When RhCuAl4 (space group P4/mmm) is calculated with PET-OMat-S (machine-learned potential), the volume per atom is 16.7 Å^3/atom. When Au2CuSn (space group P4mm) is calculated with PET-MAD-S 1.6 (machine-learned potential), the volume per atom is 17.9 Å^3/atom. We ran PBE on Mg5Cd2O7 (space group I4/mmm) (biaxially strained by -3% in the (001) plane) and found that its volume per atom is 10.7 Å^3/atom. When RuNiSi4 (space group R-3m) (external pressure of 10 GPa) is calculated with PBEsol, the volume per atom is 13.2 Å^3/atom.